ZrPd6Zn (space group P4/mmm), neutral Pd vacancy (site 2 of 2), 32-atom cell, from the pure elements by PET-MAD-S 1.6 (machine-learned potential) → formation energy 1.77 eV
CdBa2H6 (space group I4/mmm, no. 139), In(Cd), sublattice concentration 1/5 by r2SCAN → calculated widest gap near the Fermi level 1.560 eV, calculated gap between filled and empty levels 0.000 eV
ZnAgAu2(110) surface (space group P4/mmm, no. 123), 10.4 Å slab by HSE12s → calculated band gap 0.00 eV
SnCdSb2 (space group I-42d, no. 122) by PBEsol → volume 34.2 Å³/atom
La3PAs2 (space group Immm), (001) surface, 12.9 Å film by r2SCAN → electron affinity 3.44 eV
Mo3VNb(001) surface (space group Cmcm, no. 63), 8.8 Å slab by BEEF-vdW → density of states within about 0.2 eV of the Fermi level 0.799 states/eV per atom
Mo4SSe5Te2 (space group P3m1, no. 156), neutral V(Mo) (site 3 of 4), pure-element reservoirs, 36-atom supercell by SCAN+rVV10 (remark: doubtful: it includes the strain energy of another functional's geometry) → formation energy 5.47 eV
Bi2CaO4(110) surface (space group C2/m, no. 12), 13.3 Å slab by r2SCAN → electron affinity 3.40 eV